compound, symmetry, system, experiment, theory, result
orthorhombic BeSiN2, Pna21, "ion: H, by: interstitial, charge: 0, directions: 1", -, a learned potential (on structures that it relaxed and DFT didn't), "energy barrier ΔE_mig for H interstitial migration (ML force field, uncharged cell, easiest route) 0.89 eV"
Sc9Mg3O2, "P-3m1, #164", -, -, DFT-r2SCAN, shear modulus 50 GPa; modulus of elasticity 122 GPa
wurtzite beryllium monoxide, -, -, "band gap = 10.5 eV (300 K, average over anisotropy)", DFT-HSE06, "computed smallest direct band-gap energy Eg,dir 9.62 eV"
RbAg4Cd8, "I4/mmm, #139", -, -, DFT-r2SCAN, mass density 8.21 g/cm3; energy above the convex hull of competing phases 40 meV per atom; cohesive energy Ec 1.64 eV per atom; DOS at the Fermi level 0.41 per eV per atom
stannite-type Cu2HgGeTe4, -, (102) face, -, DFT-r2SCAN, specific surface energy 0.34 J m-2
GeSi2As3, C2/m, -, -, r²SCAN+D4, shear modulus 22 GPa; modulus of elasticity 54 GPa
alpha-PbF2, Pnma, -, -, DFT-r2SCAN, hole polaron level depth (ε_pol − E_VBM) 2.66 eV; hole self-trapping energy 1.056 eV
IrCdIn, "Pmmm, #47", (111) face, -, DFT-r2SCAN, specific surface energy 1.15 J m-2
Hf2Zr2O, "P4/mmm, #123", -, -, r²SCAN+rVV10, shear modulus 80 GPa; modulus of elasticity 202 GPa
orthorhombic CaTiO3, Pnma, -, -, DFT-r2SCAN, hole polaron level depth (ε_pol − E_VBM) 1.44 eV; hole self-trapping energy 0.49 eV; depth of the self-trapped hole level on O 1.44 eV
Pr2Ti3O8I2, "Pbcn, #60", -, -, DFT-r2SCAN, formation energy per atom -3.08 eV per atom
CoOs, "Pmma, #51", -, -, DFT-r2SCAN, mean atomic volume 12.3 Å³/atom